Calculated properties

Calculations on an ordered monolayer of the carboxylic acid C19H38O2 (R-COOH → RCOO* + ½ H2, R = octadecyl) on clean θ-TaN(0001) (Ta-terminated) (grafting density 5.38 molecules/nm², 2 per simulation cell) with BEEF-vdW on rev-vdW-DF2 geometries (remark: this kind of calculation missed its lab check; such changes were mostly too negative; a carboxylate has bent over, and binds through its carbon too) yield a ΔWF upon coating of -1.59 eV.
Calculations on an ordered monolayer of the thiol C18H38S (R-SH → RS* + H*, R = octadecyl, H* on a surface anion) on ZrO2(001) (monoclinic, clean surface) (grafting density 3.73 molecules/nm², 1 per simulation cell) with optB88-vdW on rev-vdW-DF2 geometries (remark: this kind of calculation missed its lab check; such changes were mostly too negative; the surface may rebuild to a lower form) yield a ΔWF upon coating (vacuum-level offset, band bending not included) of -1.08 eV.